Relaxed structures from a DFT study of these cases:
- a Ga dangling bond (backed by three N) with added SH near the interface of SiO2 on the polar faces of Al0.25Ga0.75N
- a Ga dangling bond (backed by three N) near the interface of SiO2 on the polar faces of Al0.25Ga0.75N

They can include metastable forms and reference structures, such as a clean host or a free molecule. Learned potentials proposed many of the starting structures, and made any amorphous part.

A periodic cell (Al20Ga59H6N75O73SSi33, charge +1, net moment 1 μB), relaxed in r2SCAN:
267
Lattice="11.4786 0 0 -0.4415 11.4701 0 0.8757 -0.6175 24.9292" pbc="T T T"
N 2.294 8.827 0.445
N 8.487 7.17 0.496
N 4.62 11.05 0.571
N 9.4 4.147 0.677
N 6.239 4.886 0.744
N 3.296 5.708 0.711
N 0.158 6.434 0.697
N 5.419 7.926 0.675
N 1.033 3.383 0.844
N 10.746 9.547 0.842
N 7.777 10.318 0.835
N 1.87 0.4 0.874
N 10.37 1.123 0.926
N 7.221 1.894 0.861
N 4.131 2.687 0.95
Ga 8.029 5.396 1.249
Ga 10.288 7.697 1.228
Ga 4.092 9.29 1.205
Ga 6.785 0.074 1.336
Ga 3.743 0.836 1.29
Ga 11.152 4.687 1.328
Ga 1.919 7.018 1.258
Ga 7.212 8.51 1.302
Al 1.044 10.049 1.275
Ga 9.008 2.381 1.396
Ga 2.786 3.966 1.417
Al 5.019 6.167 1.369
Al 9.48 10.843 1.425
Al 0.589 1.646 1.454
Ga 5.908 3.16 1.494
N 8.035 5.435 3.24
N 10.274 7.7 3.21
N 4.109 9.209 3.214
N 1.102 9.96 3.194
N 6.774 0.072 3.29
N 3.732 0.838 3.271
N 0.626 1.631 3.319
N 8.971 2.391 3.343
N 11.171 4.674 3.278
N 5.009 6.205 3.275
N 1.975 6.992 3.251
N 7.159 8.471 3.253
N 9.442 10.777 3.3
N 5.911 3.192 3.41
N 2.812 3.982 3.356
Ga 1.956 0.308 3.848
Ga 10.779 9.483 3.845
Ga 10.32 1.106 3.909
Ga 4.125 2.633 3.931
Ga 1.035 3.423 3.931
Ga 9.391 4.196 3.911
Al 6.321 4.961 3.913
Al 3.267 5.731 3.9
Ga 0.167 6.464 3.862
Ga 8.512 7.208 3.884
Al 5.427 7.974 3.86
Al 2.388 8.738 3.87
Ga 7.659 10.26 3.905
Ga 4.576 11.003 3.904
Ga 7.207 1.852 3.954
N 1.949 0.309 5.794
N 10.317 1.089 5.848
N 6.331 4.954 5.817
N 3.243 5.73 5.814
N 0.194 6.424 5.849
N 8.521 7.226 5.845
N 5.423 8.006 5.781
N 2.417 8.703 5.804
N 10.771 9.485 5.796
N 7.191 1.809 5.894
N 4.123 2.622 5.881
N 1.004 3.426 5.871
N 9.445 4.197 5.864
N 7.622 10.29 5.868
N 4.606 10.983 5.875
Ga 0.625 1.589 6.412
Ga 8.977 2.378 6.426
Ga 2.796 3.93 6.435
Al 11.185 4.671 6.435
Al 1.934 6.952 6.412
Ga 10.304 7.713 6.434
Al 4.152 9.237 6.447
Ga 1.061 9.998 6.409
Ga 9.428 10.755 6.429
Al 6.766 0.061 6.487
Ga 3.707 0.806 6.458
Ga 5.91 3.162 6.473
Ga 8.085 5.445 6.509
Ga 5.021 6.229 6.492
Ga 7.182 8.494 6.497
N 8.972 2.365 8.346
N 11.185 4.625 8.34
N 1.939 6.909 8.337
N 6.762 0.073 8.397
N 3.673 0.843 8.417
N 0.667 1.536 8.351
N 5.889 3.2 8.433
N 2.833 3.875 8.396
N 10.281 7.719 8.388
N 4.195 9.213 8.369
N 1.073 10.039 8.364
N 9.445 10.741 8.373
N 8.046 5.422 8.477
N 5.071 6.225 8.51
N 7.146 8.471 8.475
Ga 10.325 1.096 8.901
Al 4.155 2.614 8.908
Ga 1.04 3.325 8.946
Ga 0.118 6.425 8.922
Ga 2.396 8.732 8.88
Al 1.947 0.307 8.993
Ga 7.221 1.869 9.025
Ga 9.406 4.123 9.004
Ga 3.298 5.644 9.007
Ga 10.791 9.489 9.009
Ga 7.673 10.27 9.037
Al 6.331 4.923 9.126
Ga 8.515 7.226 9.099
Ga 4.558 11.027 9.066
Al 5.437 7.995 9.159
N 4.158 2.652 10.749
N 10.328 1.152 10.78
N 2.385 8.622 10.806
N 1.923 0.27 10.902
N 0.978 3.248 10.94
N 9.434 4.061 10.949
N 0.16 6.42 10.879
N 7.286 1.872 10.977
N 10.842 9.484 10.987
N 7.75 10.303 10.98
N 6.338 4.915 11.099
N 3.221 5.646 11.084
Al 1.895 6.905 11.13
N 8.533 7.234 11.051
N 4.498 11.024 11.08
N 5.36 8.068 11.158
Ga 2.798 3.793 11.449
Ga 11.197 4.622 11.413
Ga 9.569 10.852 11.437
Ga 1.167 9.953 11.531
Ga 6.792 0.094 11.6
Ga 3.663 0.975 11.562
Al 0.533 1.376 11.615
Al 9.044 2.294 11.561
Ga 5.878 3.055 11.58
Ga 8.172 5.402 11.628
Ga 10.32 7.725 11.712
Ga 7.243 8.56 11.745
Al 3.932 9.303 11.655
Ga 5.026 6.213 11.823
O 11.289 0.238 12.958
O 5.274 2.143 13.105
O 2.58 9.611 13.074
O 9.356 1.959 13.25
S 2.22 2.339 13.169
H 10.593 7.778 13.224
O 11.508 5.068 13.325
O 8.856 5.326 13.32
O 6.912 -0.118 13.368
O 7.487 8.883 13.532
O 5.036 6.07 13.654
H 0.693 4.53 13.794
Si 10.187 0.83 14.061
Si 7.354 10.334 14.241
Si 10.094 5.25 14.283
O 8.845 11.009 14.469
Si 5.361 2.423 14.691
Si 2.945 9.389 14.691
O 6.512 3.571 14.833
O 3.6 7.923 14.768
O 4.025 10.555 14.871
Si 4.271 6.469 15.017
O 3.863 2.923 15.157
O 10.235 3.944 15.185
O 3.02 5.407 15.233
O 10.228 6.543 15.245
O 10.979 1.467 15.333
O 5.738 1.196 15.667
O 1.249 3.459 15.722
O 6.548 10.279 15.658
O 1.786 9.485 15.804
Si 2.809 3.928 15.874
O 7.908 5.605 15.928
Si 5.157 11.069 15.907
Si 11.2 2.935 15.992
Si 7.244 4.116 16.162
O 5.161 6.539 16.401
Si 9.049 6.719 16.351
O 8.672 8.296 16.487
O 8.262 3.009 16.745
O 10.901 9.736 16.674
Si 0.935 9.435 17.193
O 6.079 4.279 17.277
Si 9.449 9.455 17.34
O 3.138 3.915 17.421
O 4.598 10.71 17.371
O 10.727 2.977 17.544
O 8.56 10.788 17.584
Si 5.688 5.773 17.767
O 9.582 6.258 17.802
O 1.032 7.986 17.953
Si 9.175 2.949 18.092
O 1.428 10.588 18.246
O 7.034 6.312 18.54
Si 3.192 4.694 18.823
O 4.491 5.672 18.84
O 9.814 8.941 18.838
Si 5.288 -0.356 18.918
Si 8.43 0.06 18.934
O 8.926 1.592 18.903
O 6.846 -0.003 19.041
O 8.731 4.188 19.049
O 1.877 5.62 18.957
Si 8.542 5.802 18.967
O 4.466 1.015 19.191
Si 1.4 7.127 19.302
Si 1.639 -0.331 19.777
O 4.422 9.831 19.825
O 3.327 3.498 19.879
O 2.052 1.219 20.001
O 2.64 7.87 20.012
O 11.127 10.913 20.148
Si 3.522 1.919 20.158
Si 9.902 9.864 20.178
O 8.574 10.771 20.244
O 8.974 6.487 20.349
O 11.624 6.924 20.322
Si 3.254 9.175 20.742
O 2.083 10.293 20.832
Si 10.237 7.158 21.111
O 10.049 8.753 21.323
O 4.26 1.934 21.589
O 5.798 -0.217 22.058
O 3.642 8.718 22.257
Si 5.228 1.17 22.614
O 10.156 6.491 22.615
O 6.153 8.637 23.136
O 5.368 4.21 23.208
O 1.577 7.295 23.219
O 11.489 4.26 23.273
O 2.761 4.691 23.334
O 6.424 1.946 23.393
O 10.196 1.906 23.374
O 8.787 4.105 23.37
O 7.407 6.253 23.389
O 1.555 0.872 23.494
O 4.673 6.619 23.53
Ga 6.014 10.377 23.494
O 8.202 -0.563 23.554
O 8.728 8.328 23.564
Si 2.699 8.376 23.555
O 10.338 10.345 23.617
Ga 7.024 3.726 23.724
Ga 1.194 5.56 23.67
Si 8.961 6.745 23.689
O 1.967 9.843 23.694
O 4.141 0.597 23.755
Si 10.212 3.452 23.787
Si 4.21 5.077 23.834
Si 6.152 7.237 23.823
Ga 11.285 0.588 23.874
Si 2.707 -0.076 24.043
Si 8.861 9.857 23.993
H 1.938 2.752 24.747
H 11.57 9.022 24.75
H 8.058 1.251 24.764
H 5.115 2.12 24.867

A periodic cell (Al20Ga59H6N75O73SSi33, charge +1, net moment 1 μB), relaxed in r2SCAN:
267
Lattice="11.4786 0 0 -0.4415 11.4701 0 0.8757 -0.6175 24.9292" pbc="T T T"
N 2.287 8.823 0.437
N 8.481 7.165 0.485
N 4.61 11.043 0.569
N 9.39 4.14 0.671
N 6.231 4.877 0.736
N 3.286 5.701 0.701
N 0.149 6.429 0.686
N 5.411 7.914 0.667
N 1.021 3.375 0.838
N 10.737 9.541 0.837
N 7.766 10.306 0.832
N 1.86 0.394 0.866
N 10.359 1.118 0.925
N 7.21 1.885 0.86
N 4.119 2.679 0.948
Ga 8.019 5.39 1.238
Ga 1.91 7.011 1.247
Ga 10.279 7.691 1.218
Ga 4.082 9.279 1.196
Ga 6.775 0.065 1.333
Ga 3.73 0.828 1.287
Ga 11.142 4.681 1.319
Ga 7.202 8.498 1.294
Al 1.035 10.043 1.267
Ga 8.997 2.375 1.391
Ga 2.773 3.959 1.409
Al 5.008 6.157 1.359
Al 9.469 10.836 1.418
Al 0.579 1.638 1.451
Ga 5.897 3.152 1.488
N 8.019 5.422 3.23
N 1.96 6.981 3.242
N 10.26 7.692 3.202
N 7.142 8.459 3.247
N 4.091 9.197 3.205
N 1.085 9.952 3.191
N 6.757 0.061 3.289
N 3.711 0.827 3.269
N 0.61 1.619 3.317
N 8.957 2.38 3.339
N 2.793 3.97 3.348
N 11.155 4.663 3.27
N 4.992 6.192 3.265
N 9.426 10.768 3.296
N 5.894 3.181 3.404
Al 5.406 7.96 3.85
Ga 10.762 9.473 3.84
Ga 1.935 0.299 3.85
Ga 10.304 1.096 3.908
Ga 7.192 1.845 3.948
Ga 4.106 2.625 3.926
Ga 1.018 3.412 3.928
Ga 9.375 4.184 3.904
Al 6.304 4.951 3.906
Al 3.25 5.718 3.891
Ga 0.152 6.452 3.851
Ga 8.497 7.193 3.87
Al 2.37 8.726 3.86
Ga 7.642 10.247 3.897
Ga 4.555 10.99 3.893
N 1.92 0.299 5.803
N 6.309 4.943 5.809
N 3.22 5.712 5.803
N 0.172 6.41 5.836
N 8.501 7.206 5.828
N 5.393 7.987 5.77
N 2.392 8.69 5.796
N 10.748 9.473 5.798
N 10.294 1.075 5.852
N 7.173 1.801 5.89
N 4.1 2.611 5.876
N 0.981 3.41 5.869
N 9.423 4.18 5.858
N 7.598 10.272 5.866
N 4.577 10.967 5.864
Ga 3.684 0.797 6.449
Ga 0.597 1.583 6.426
Ga 8.959 2.367 6.431
Ga 2.77 3.917 6.441
Al 11.162 4.657 6.431
Al 1.913 6.933 6.402
Ga 10.281 7.693 6.419
Al 4.125 9.219 6.439
Ga 1.042 9.981 6.405
Ga 9.403 10.744 6.423
Al 6.734 0.052 6.461
Ga 5.886 3.154 6.466
Ga 8.064 5.427 6.502
Ga 4.992 6.21 6.492
Ga 7.154 8.463 6.471
N 11.158 4.614 8.325
N 1.919 6.887 8.317
N 6.714 0.066 8.364
N 3.642 0.832 8.41
N 0.623 1.529 8.38
N 8.958 2.349 8.36
N 5.864 3.189 8.424
N 2.8 3.858 8.399
N 10.25 7.7 8.371
N 7.106 8.425 8.444
N 4.161 9.191 8.366
N 1.051 10.019 8.372
N 9.401 10.725 8.388
N 8.024 5.402 8.465
N 5.035 6.199 8.512
Ga 10.288 1.079 8.92
Al 4.128 2.607 8.911
Ga 0.099 6.409 8.917
Ga 2.369 8.689 8.885
Al 1.921 0.299 8.974
Ga 7.191 1.858 9.004
Ga 1.005 3.338 8.979
Ga 9.393 4.122 9.02
Ga 3.261 5.622 9.031
Ga 10.763 9.458 8.974
Ga 7.588 10.23 8.954
Ga 4.519 11.007 9.046
Al 6.313 4.911 9.127
Ga 8.489 7.198 9.095
Al 5.4 7.964 9.152
N 4.147 2.63 10.747
N 0.124 6.424 10.84
N 2.343 8.585 10.826
N 1.88 0.271 10.895
N 10.281 1.073 10.866
N 7.264 1.852 10.946
N 9.423 4.044 10.95
N 7.614 10.244 10.891
N 0.959 3.238 10.96
N 8.508 7.213 11.045
N 10.785 9.484 10.98
N 6.332 4.912 11.094
N 3.18 5.606 11.113
N 4.463 10.996 11.059
Al 1.843 6.86 11.21
N 5.317 8.036 11.153
Ga 9.392 10.742 11.225
Ga 1.128 9.934 11.446
Al 0.525 1.451 11.486
Ga 2.764 3.732 11.508
Ga 11.18 4.631 11.524
Ga 6.737 0.087 11.557
Ga 3.657 0.94 11.555
Al 8.994 2.307 11.561
Ga 5.871 3.063 11.558
Ga 8.173 5.38 11.687
Ga 10.299 7.682 11.715
Ga 7.192 8.507 11.721
Al 3.901 9.278 11.668
Ga 4.994 6.177 11.828
O 5.4 2.222 13.135
O 2.644 9.625 13.087
O 11.553 0.695 13.194
O 11.516 5.124 13.247
H 10.582 7.847 13.214
O 6.968 -0.08 13.319
S 2.575 2.143 13.284
O 9.305 2.063 13.266
O 8.843 5.334 13.374
O 7.528 8.913 13.479
O 5.048 6.073 13.659
H 0.839 0.706 13.799
Si 10.112 1.021 14.15
Si 10.223 5.299 14.201
Si 7.418 10.367 14.167
O 8.954 11.044 14.269
Si 5.461 2.488 14.716
Si 3.023 9.409 14.701
O 3.638 7.932 14.793
O 6.591 3.636 14.88
O 4.137 10.548 14.881
Si 4.296 6.471 15.032
O 3.942 2.969 15.173
O 10.294 4.053 15.232
O 10.269 6.605 15.197
O 3.043 5.424 15.255
O 10.841 1.554 15.481
O 6.685 10.361 15.62
O 5.816 1.232 15.663
O 1.321 3.368 15.784
O 1.852 9.555 15.801
Si 5.707 -0.367 15.9
Si 2.837 3.948 15.891
O 7.942 5.682 15.97
Si 11.225 3.054 16.055
Si 7.323 4.186 16.202
Si 9.129 6.763 16.326
O 5.2 6.557 16.404
O 8.751 8.348 16.49
O 10.966 9.799 16.682
O 8.332 3.066 16.782
Si 1 9.474 17.193
O 6.154 4.325 17.322
O 3.214 3.955 17.429
Si 9.517 9.498 17.355
O 4.737 10.734 17.371
O 10.787 3.109 17.619
O 8.631 10.837 17.605
Si 5.745 5.824 17.78
O 9.641 6.307 17.797
O 1.085 8.017 17.939
Si 9.231 3.027 18.14
O 1.504 10.616 18.251
O 7.079 6.394 18.549
Si 3.259 4.739 18.828
Si 5.374 -0.326 18.927
O 8.999 1.651 18.929
O 4.547 5.729 18.855
O 9.892 8.988 18.851
Si 8.509 0.115 18.959
O 1.938 5.657 18.963
Si 8.588 5.878 18.961
O 6.925 0.046 19.087
O 8.754 4.261 19.085
O 4.53 1.037 19.182
Si 1.447 7.162 19.296
Si 1.713 -0.284 19.773
O 4.49 9.854 19.82
O 3.408 3.539 19.881
O 2.108 1.273 19.966
O 2.672 7.93 20.006
Si 3.584 1.955 20.139
Si 9.981 9.906 20.194
O 11.207 10.952 20.159
O 9.014 6.57 20.344
O 11.671 6.952 20.318
O 8.659 10.82 20.264
Si 3.311 9.218 20.741
O 2.171 10.367 20.839
Si 10.289 7.198 21.114
O 10.131 8.795 21.34
O 4.292 1.946 21.584
O 5.8 -0.221 22.063
O 3.663 8.736 22.26
Si 5.234 1.168 22.617
O 10.182 6.507 22.611
O 6.16 8.631 23.136
O 5.365 4.203 23.203
O 1.59 7.289 23.201
O 11.487 4.253 23.269
O 2.756 4.685 23.323
O 6.429 1.938 23.405
O 10.186 1.902 23.368
O 8.785 4.108 23.362
O 7.412 6.251 23.377
O 1.546 0.871 23.49
O 4.673 6.611 23.519
O 8.732 8.327 23.546
Si 2.703 8.378 23.542
Ga 6.01 10.369 23.496
O 8.196 -0.565 23.556
O 10.332 10.344 23.628
O 4.132 0.598 23.746
Ga 7.023 3.722 23.718
Ga 1.191 5.559 23.656
Si 8.968 6.744 23.673
O 1.96 9.839 23.683
Si 10.207 3.448 23.779
Si 4.205 5.071 23.823
Si 6.153 7.228 23.814
Ga 11.277 0.588 23.872
Si 2.7 -0.079 24.033
Si 8.855 9.852 23.989
H 1.926 2.74 24.741
H 11.561 9.019 24.744
H 8.045 1.242 24.763
H 5.104 2.112 24.865

A periodic cell (Al20Ga59H6N75O73SSi33, charge +2), relaxed in r2SCAN:
267
Lattice="11.4786 0 0 -0.4415 11.4701 0 0.8757 -0.6175 24.9292" pbc="T T T"
N 8.517 7.167 0.497
N 2.321 8.825 0.456
N 4.652 11.054 0.578
N 9.433 4.147 0.694
N 3.323 5.709 0.73
N 0.186 6.432 0.719
N 5.446 7.929 0.684
N 6.268 4.887 0.755
N 7.812 10.32 0.847
N 1.905 0.405 0.887
N 10.404 1.123 0.939
N 7.254 1.897 0.871
N 1.065 3.386 0.863
N 10.778 9.55 0.854
N 4.163 2.691 0.962
Ga 8.059 5.397 1.249
Ga 10.317 7.7 1.229
Ga 4.121 9.295 1.204
Ga 6.818 0.075 1.336
Ga 3.778 0.839 1.293
Ga 11.183 4.687 1.343
Ga 1.948 7.021 1.266
Ga 7.245 8.511 1.298
Al 1.077 10.053 1.278
Ga 9.043 2.382 1.403
Ga 2.818 3.968 1.431
Al 5.05 6.171 1.373
Al 9.513 10.845 1.434
Al 0.622 1.648 1.464
Ga 5.942 3.163 1.499
N 8.075 5.442 3.249
N 10.31 7.711 3.221
N 4.145 9.219 3.222
N 1.137 9.971 3.205
N 6.813 0.079 3.297
N 3.768 0.846 3.284
N 0.663 1.64 3.336
N 11.208 4.68 3.301
N 5.046 6.214 3.284
N 2.009 7.003 3.268
N 7.198 8.478 3.257
N 9.482 10.786 3.315
N 9.012 2.398 3.358
N 5.949 3.197 3.42
N 2.848 3.989 3.379
Ga 1.993 0.316 3.852
Ga 10.359 1.113 3.919
Ga 4.165 2.639 3.934
Ga 1.07 3.43 3.944
Ga 9.427 4.204 3.918
Al 6.361 4.97 3.909
Al 3.304 5.745 3.899
Ga 0.202 6.476 3.863
Ga 8.549 7.217 3.885
Al 5.466 7.986 3.854
Al 2.424 8.752 3.873
Ga 10.818 9.492 3.852
Ga 7.697 10.266 3.904
Ga 4.616 11.011 3.903
Ga 7.248 1.858 3.954
N 1.991 0.326 5.811
N 6.377 4.966 5.818
N 3.284 5.752 5.822
N 5.469 8.023 5.779
N 2.455 8.727 5.814
N 10.818 9.501 5.813
N 10.364 1.102 5.87
N 7.24 1.822 5.902
N 4.169 2.634 5.898
N 1.047 3.438 5.908
N 9.487 4.21 5.884
N 0.231 6.44 5.863
N 8.564 7.24 5.854
N 7.668 10.302 5.875
N 4.652 10.998 5.884
Ga 0.669 1.592 6.423
Ga 9.021 2.39 6.435
Ga 2.852 3.952 6.411
Al 11.221 4.694 6.435
Al 1.97 6.979 6.405
Ga 10.344 7.732 6.44
Al 4.196 9.249 6.44
Ga 1.104 10.019 6.426
Ga 9.472 10.766 6.435
Al 6.815 0.074 6.484
Ga 3.751 0.813 6.459
Ga 5.964 3.176 6.463
Ga 8.127 5.462 6.511
Ga 5.074 6.249 6.475
Ga 7.226 8.508 6.493
N 1.973 6.948 8.333
N 6.82 0.091 8.4
N 3.727 0.855 8.428
N 0.722 1.563 8.406
N 9.02 2.379 8.364
N 5.941 3.215 8.431
N 2.892 3.91 8.409
N 11.235 4.646 8.374
N 10.325 7.745 8.402
N 4.244 9.223 8.365
N 1.122 10.083 8.396
N 9.496 10.76 8.387
N 8.09 5.44 8.488
N 5.128 6.246 8.492
N 7.194 8.488 8.479
Ga 1.106 3.365 8.819
Ga 10.363 1.108 8.921
Al 4.215 2.624 8.874
Ga 0.163 6.462 8.93
Ga 2.443 8.768 8.883
Al 2.017 0.337 9.048
Ga 7.265 1.885 9.029
Ga 9.439 4.139 9.013
Ga 3.35 5.711 8.963
Ga 10.843 9.514 9.028
Ga 7.723 10.281 9.035
Ga 4.622 11.027 9.042
Al 6.37 4.938 9.118
Ga 8.559 7.246 9.106
Al 5.488 8.009 9.15
N 4.203 2.659 10.72
N 10.37 1.153 10.805
N 2.433 8.661 10.809
N 0.204 6.456 10.888
N 2.027 0.336 10.996
N 7.319 1.885 10.997
N 9.461 4.079 10.954
N 3.274 5.72 11.014
N 10.904 9.522 11.013
N 7.797 10.302 10.986
N 6.347 4.915 11.1
Al 1.934 6.952 11.123
N 8.571 7.247 11.063
N 4.584 11.01 11.053
N 0.998 3.254 11.228
N 5.404 8.073 11.156
Ga 2.956 3.899 11.331
Ga 9.596 10.852 11.45
Ga 3.827 0.971 11.546
Ga 11.177 4.698 11.464
Ga 6.86 0.088 11.6
Al 9.082 2.311 11.578
Ga 5.912 3.052 11.592
Ga 8.175 5.415 11.62
Al 3.987 9.312 11.642
Ga 1.226 9.986 11.597
Al 0.556 1.341 11.659
Ga 10.357 7.762 11.73
Ga 5.064 6.239 11.832
Ga 7.274 8.565 11.756
O 11.373 0.29 13.018
O 5.063 2.017 13.036
S 1.802 2.974 12.989
O 2.531 9.681 13.069
H 10.576 7.82 13.248
O 9.376 1.955 13.255
O 8.712 5.247 13.341
O 11.363 5.199 13.338
O 6.927 -0.062 13.375
O 7.407 8.898 13.547
O 4.958 6.005 13.645
H 0.609 4.689 13.759
Si 10.201 0.83 14.077
Si 7.344 10.36 14.244
Si 9.958 5.246 14.302
O 8.875 10.97 14.386
Si 5.161 2.341 14.648
O 3.404 7.812 14.628
Si 2.885 9.335 14.671
O 6.33 3.484 14.77
O 4.1 10.359 14.829
O 3.646 2.842 15.034
Si 4.154 6.417 14.99
O 10.164 3.938 15.181
O 2.934 5.34 15.241
O 10.062 6.557 15.23
O 10.899 1.453 15.397
O 5.536 1.137 15.639
O 6.578 10.36 15.681
O 1.146 3.421 15.81
O 1.769 9.489 15.81
Si 2.707 3.865 15.885
O 7.756 5.583 15.871
Si 5.113 11.007 15.908
Si 11.09 2.934 16.038
Si 7.085 4.087 16.087
Si 8.887 6.704 16.34
O 5.028 6.573 16.375
O 8.555 8.288 16.504
O 10.855 9.652 16.637
O 8.115 3.003 16.696
O 5.923 4.284 17.191
Si 0.888 9.391 17.186
Si 9.404 9.422 17.329
O 4.515 10.638 17.349
O 3.123 3.826 17.407
O 10.564 2.993 17.567
O 8.565 10.787 17.567
Si 5.566 5.774 17.726
O 9.439 6.204 17.768
O 1.01 7.934 17.923
Si 9.001 2.941 18.071
O 1.353 10.544 18.248
O 6.911 6.307 18.499
Si 3.122 4.628 18.806
O 4.391 5.644 18.816
O 9.78 8.918 18.826
Si 5.224 -0.432 18.899
Si 8.368 0.02 18.907
O 8.757 1.581 18.871
O 1.794 5.541 18.916
O 6.79 -0.134 18.988
O 8.539 4.164 19.036
Si 8.408 5.782 18.953
O 4.438 0.958 19.18
Si 1.342 7.058 19.273
Si 1.589 -0.388 19.789
O 4.346 9.764 19.808
O 3.275 3.44 19.868
O 2.04 1.148 20.033
O 2.584 7.774 20.012
Si 3.504 1.866 20.158
Si 9.85 9.844 20.168
O 8.526 10.756 20.223
O 11.073 10.895 20.16
O 8.882 6.468 20.322
O 11.544 6.881 20.269
Si 3.192 9.091 20.728
O 2.006 10.191 20.827
Si 10.166 7.126 21.07
O 9.983 8.721 21.304
O 4.276 1.912 21.573
O 5.814 -0.227 22.054
O 3.625 8.663 22.238
Si 5.251 1.165 22.605
O 10.122 6.463 22.576
O 6.154 8.636 23.145
O 5.381 4.196 23.23
O 11.505 4.267 23.285
O 1.562 7.302 23.257
O 6.451 1.939 23.384
O 10.222 1.902 23.395
O 8.808 4.1 23.394
O 2.778 4.689 23.356
O 7.415 6.246 23.399
O 1.585 0.874 23.511
O 4.691 6.612 23.547
Ga 6.044 10.379 23.488
O 8.231 -0.568 23.564
O 8.742 8.32 23.586
Si 2.71 8.366 23.562
O 10.369 10.336 23.622
Ga 7.044 3.717 23.727
Ga 1.214 5.559 23.685
Si 8.972 6.734 23.687
O 2.011 9.847 23.708
O 4.172 0.606 23.764
Si 10.237 3.45 23.8
Si 6.167 7.237 23.831
Ga 11.315 0.581 23.878
Si 4.229 5.072 23.85
Si 8.892 9.851 24
Si 2.742 -0.071 24.054
H 8.096 1.256 24.773
H 1.971 2.757 24.766
H 11.599 9.025 24.761
H 5.141 2.124 24.878
